Computed values

1. ZrNbO4 (P-4m2), +1.5% biaxial strain in the (001) plane: r²SCAN (remark: doubtful: the average over energy may be far from the value at the Fermi level itself, and can even change the other way) DOS within ~0.2 eV of EF 0.646 states/eV per atom
2. FeMnTi2 (P4/mmm, No. 123): LDA DOS within ~0.2 eV of EF 0.702 states/eV per atom, average Fermi velocity 3.554 10⁵ m/s, near-EF spin polarization -28.92 %, maximum local spin moment 0.571 μ_B
3. ZrHf3 (Pmm2, No. 25): GGA-PBE DOS within ~0.2 eV of EF 0.812 states/eV per atom, average Fermi velocity 3.325 10⁵ m/s
4. InAuO2 (P4/mmm, No. 123): rVV10 DOS within ~0.2 eV of EF 0.494 states/eV per atom, average Fermi velocity 2.513 10⁵ m/s
5. TlGaSb2 (P4/mmm): GGA-PBEsol (remark: doubtful: the k-mesh, or the interpolation on it, may be too coarse) DOS within ~0.2 eV of EF 0.417 states/eV per atom, average Fermi velocity 7.261 10⁵ m/s
6. RuCo5 (C2/m), -3% biaxial strain in the (100) plane: GGA-PBEsol DOS within ~0.2 eV of EF 1.529 states/eV per atom, near-EF spin polarization -17.59 %, maximum local spin moment 1.442 μ_B, mean biaxial stress (tension positive) -18.71 GPa
7. Nb2W3C2N3 (P-6m2), +2% biaxial strain in the (0001) plane, other dimensions held: GGA-PBE DOS within ~0.2 eV of EF 0.273 states/eV per atom, strain energy 21.02 meV/atom, mean biaxial stress (tension positive) 15.12 GPa
8. Al4NiPt2Ir (Pmm2, No. 25): LDA DOS within ~0.2 eV of EF 0.354 states/eV per atom
9. W2MnSi (Fm-3m, No. 225): GGA-PBE (remark: not the ground state) DOS within ~0.2 eV of EF 0.959 states/eV per atom, average Fermi velocity 3.688 10⁵ m/s, near-EF spin polarization 41.77 %, maximum local spin moment 1.741 μ_B
10. Hg2SSe (Amm2): GGA-PBE DOS within ~0.2 eV of EF 0.401 states/eV per atom, average Fermi velocity 5.296 10⁵ m/s
11. AlCuIr (C2/m, No. 12): revPBE DOS within ~0.2 eV of EF 0.512 states/eV per atom
12. Pd2Ni2SiGe3 (Pm), +3% biaxial strain in the (001) plane, other dimensions held: PW91 DOS within ~0.2 eV of EF 0.356 states/eV per atom, strain energy 22.94 meV/atom, mean biaxial stress (tension positive) 7.526 GPa
13. GaSe (Fm-3m): PBE+D3(BJ) DOS within ~0.2 eV of EF 0.403 states/eV per atom, average Fermi velocity 10.03 10⁵ m/s
14. CoIn3 (P63/mmc): LDA (remark: doubtful) DOS within ~0.2 eV of EF 0.793 states/eV per atom
15. BiCoO3 (bismuth cobaltite) (R3c, No. 161): GGA-PBEsol (remark: doubtful) DOS within ~0.2 eV of EF 0.330 states/eV per atom
16. VGeSi (Fdd2, No. 43): LDA (VWN) DOS within ~0.2 eV of EF 0.597 states/eV per atom
17. Ga3Ta (I4/mmm, No. 139): TPSS DOS within ~0.2 eV of EF 0.195 states/eV per atom, average Fermi velocity 3.727 10⁵ m/s
18. 1T-platinum diselenide (P-3m1, No. 164), -2% isotropic strain within the (0001) plane: PBE+D3(BJ) DOS within ~0.2 eV of EF 0.238 states/eV per atom, average Fermi velocity 4.489 10⁵ m/s, strain energy 9.710 meV/atom, mean biaxial stress (tension positive) -3.926 GPa
19. CoAuB2 (Amm2): GGA-PBE DOS within ~0.2 eV of EF 0.471 states/eV per atom, average Fermi velocity 2.881 10⁵ m/s
20. Sr2RuNbO6 (I4/m), -1.5% biaxial strain in the (001) plane: optB88-vdW DOS within ~0.2 eV of EF 0.353 states/eV per atom, near-EF spin polarization -75.71 %, maximum local spin moment 0.686 μ_B
21. GeIn2Te4, sheet, -1.5% biaxial strain in its plane: r²SCAN DOS within ~0.2 eV of EF 0.179 states/eV per atom, strain energy 4.026 meV/atom, mean in-plane stress (σxx + σyy)/2 (negative in compression) -1.966 N/m
22. Co4NiPtCu2 (P2/m): GGA-PBE DOS within ~0.2 eV of EF 1.143 states/eV per atom, near-EF spin polarization -68.53 %, maximum local spin moment 1.761 μ_B
23. CoRhRuTa (Pmmm, No. 47), -1.5% uniaxial strain parallel to [010]: r²SCAN DOS within ~0.2 eV of EF 0.780 states/eV per atom, average Fermi velocity 4.193 10⁵ m/s
24. AgInSe (P4/mmm, No. 123), under 15 GPa pressure: WC DOS within ~0.2 eV of EF 0.320 states/eV per atom, average Fermi velocity 8.474 10⁵ m/s
25. In3Cu3VTi (P4mm, No. 99): GGA-PBE DOS within ~0.2 eV of EF 0.730 states/eV per atom
26. Sr2MoTiO6 (P4/mmm): PBEsol+U DOS within ~0.2 eV of EF 0.216 states/eV per atom
27. SrPtGe3 (I4mm): GGA-PBEsol DOS within ~0.2 eV of EF 0.323 states/eV per atom
28. L12 Ir3Ta (Pm-3m, No. 221): GGA-PBE DOS within ~0.2 eV of EF 0.364 states/eV per atom, average Fermi velocity 6.033 10⁵ m/s, G_VRH 210.7 GPa, Young's modulus (Voigt–Reuss–Hill average) 519.7 GPa, single-crystal elastic constant C11 537.1 GPa, single-crystal elastic constant C12 218.8 GPa
29. Ni4GeSi3 (Pm, No. 6), +1.2% isotropic strain within the (001) plane: GGA-PBEsol DOS within ~0.2 eV of EF 0.258 states/eV per atom, strain energy 2.760 meV/atom, mean biaxial stress (tension positive) 3.220 GPa
30. Co2Fe2N (P4/mmm, No. 123), under 10 GPa pressure: LAK DOS within ~0.2 eV of EF 0.533 states/eV per atom, near-EF spin polarization -73.49 %, maximum local spin moment 2.839 μ_B
31. Fe3NiP4 (Pm), -1.5% uniaxial strain along [100]: GGA-PBEsol DOS within ~0.2 eV of EF 0.369 states/eV per atom, strain energy 3.165 meV/atom, tension-positive uniaxial stress -5.961 GPa
32. GeAs2S2Te2 (I-4m2, No. 119): GGA-PBEsol DOS within ~0.2 eV of EF 0.322 states/eV per atom